Computed values

According to B3LYP-D4/C-PCM with 12 explicit outer waters, aqueous-phase [MnBr(H2O)5]+ (high-spin octahedral, S = 5/2) has a ⟨d(Mn–Br)⟩ of 2.692 Å, a mean Mn–O(water) bond distance of 2.236 Å, a total number of HBs donated to the outer solvating waters of 9 and a number of H-bonds accepted from outer-shell waters of 4.